DFT results

crystal, symmetry, case, method, remark, result
alpha-aluminium oxide, -, "Al-site vacancy, charge +3, spin 2, about C1 symmetry, nucleus: Al with 6 O at 1.82 to 1.94 Å, 1.9 Å from the atom with the most spin", DD-PBE0 on HSE06 geometries, "a lower, rearranged state exists; the state is in doubt; the ground state is unsure", aluminum-27 nuclear quadrupole coupling eQV_zz/h -3.27 MHz; spin-up minus spin-down electron count in the atom's Voronoi cell -0.010 electrons
SiCl2CH3* → CH3* + SiCl2* on the Si-terminated TiSi(210) surface (b < c < a), -, -, rev-vdW-DF2, this method missed its lab check, activation barrier relative to the adsorbed reactant 1.36 eV
"Pca2₁ ZrO2 with 3.12% Mg on cation sites, compensated by vacancies on 1.56% of O sites", -, "(111)-oriented film at +3% biaxial strain, single Zr31MgO63 special quasirandom structure", GGA-PBEsol, not checked against measurements; the polar phase is strongly distorted, a lattice parameter 5.280 Å; lattice parameter b 5.123 Å; c 5.116 Å
gaseous SiMe2Br2, -, name: dibromodimethylsilane, PBE0-D3(BJ)//ωB97X-D3(BJ), not checked against measurements, adiabatic ionisation potential (AIP) 9.55 eV; adiabatic electron affinity (EA_a) 0.37 eV; vertical detachment energy of the anion 2.29 eV
"hydroxylated m-HfO2(001) [7.6 bridging OH nm⁻², 1.9 OH nm⁻² → Br]", -, surface unit cell of 1.05 nm², HSE06//r2SCAN+rVV10, -, "shift of the vacuum level from the unmodified surface, relative to the potential deep in the slab 0.50 eV"
β-Si3N4(0001) slab terminated by 6.0 NH2 and 6.0 NH per square nanometer of surface, -, "Hf atom (in C6H18HfN3; bonded to 3 N, and to 2 N of the surface) of the adsorbed product of the step N-Hf(NEtMe)3* + NH3 → N-Hf(NH2)(NEtMe)2* + HNEtMe (earlier: Hf(NEtMe)4 binds at N-H and loses NEtMe as HNEtMe), areal coverage of 0.67 per square nanometer", r2SCAN+rVV10, the product may have lower forms, shortest Hf–N bond length 2.05 Å; longest Hf–N bond length 2.10 Å; minimum Hf–N bond distance to the substrate 2.12 Å; d_max(Hf–N) to the surface 2.57 Å; height relative to the topmost heavy atom of the surface before adsorption 1.5 Å
a-InGaZnO4, -, "O atom (bonded to 1 In, 2 Ga and 1 Zn at 1.86 to 2.29 Å), defect-free quenched configuration #5", r²SCAN, such values missed their lab check; a learned potential made the glass, C_Q(¹⁷O) -3.31 MHz; EFG tensor asymmetry 0.56
α-germanium, -, "substitutional N, at the measured lattice, charge +1, Td symmetry, atom: the defect's N, with 4 Ge as neighbours", r²SCAN, -, "maximum eigenvalue of the atom's 3×3 on-site Hessian block (all other atoms frozen) 7.13 eV/Å²; on-site IFC (intermediate axis, other atoms fixed) 7.10 eV/Å²; minimum principal value of the onsite force-constant tensor Φ_ii (all other atoms clamped) 7.07 eV/Å²"
MnP-type NiSi, Pnma, "Ag migration by the vacancy mechanism, path: the lowest for long-range travel, on Ni's site, paired with a vacancy of Ni", r²SCAN, not checked against measurements, migration barrier E_m 2.63 eV
bare NiAl(110), -, "surface Al atom (bonded to 6 Ni and 2 Al, and to Cl of the adsorbate; 0.2 Å above the adsorbate-free surface's top heavy atom; one of 2 alike) beside intact adsorbed InCl3, coverage 1.08 per nm²", RPBE ΔSCF on r2SCAN+rVV10 geometries, "its lab check passed, but had no case like this; its calibration, in a metal, may not carry over", BE(Al 2p3/2) relative to the Fermi edge with single-line experimental calibration 72.93 eV
bixbyite indium sesquioxide, Ia-3, "pair made of an O-site vacancy and a Si-on-In substitution, charge state +3, at the In site coordinated by 6 O at 2.13–2.23 Å", r²SCAN, "such values missed their lab check, which had only other elements", "In 3d BE(defective) − BE(pristine), initial state only, 2-atom mean for the lower-valued of 2 kinds of site at 2.7 Å from the defect centre 1.40 eV; In 3d BE shift vs. defect-free bulk in the initial-state approximation (single atom 2.7 Å from the defect centre, higher-valued of 2 environments at this distance) 1.62 eV; initial-state shift in In 3d core-electron binding energy (ΔCEBE) from its perfect-crystal value, for a single atom 4.4 Å from the defect center 0.70 eV"
a shorted capacitor of tetragonal (P4mm) BaTiO3 (001) between RuO2-ended SrRuO3(001) electrodes, -, "17 cation planes thick, ending in BaO, cubic perovskite SrRuO3 strained to fit the film, abrupt single-domain model, with Ca in place of all the outermost cations at its top interface, polarized toward the top interface, at the interface that the polarization points away from", r2SCAN+rVV10, not checked against measurements, "film–electrode spacing, measured from the outermost cations to the first electrode plane 2.07 Å; buckling of the interfacial electrode plane 0.09 Å; Bader charge per unit area of the electrode half nearer the interface -1.11 e/nm²; avg. Bader charge, outermost film O -1.17 e; greatest out-of-plane protrusion of the film's O atoms past its interfacial cation layer 0.04 Å"